Compound	Method	Remark	Segregation energy from its most stable site in bulk Rh (negative if bound) [eV]
N diffusion along the Σ11 (113)[1-10] symmetric tilt grain boundary in fcc Rh	RPBE	the same calculation in r2SCAN missed its lab check	-0.44